Calculated properties

At the PBEsol+DMFT level, LiNbOsSi (F-43m) shows a largest screened d-shell local moment in the paramagnetic phase of 0.000 Bohr magnetons and a largest equal-time local magnetic moment of any d shell of 1.675 Bohr magnetons. According to PBEsol, CsRb$_3$Ni$_2$O$_4$ (Amm2) has a net magnetization of 0.40 Bohr magnetons per atom.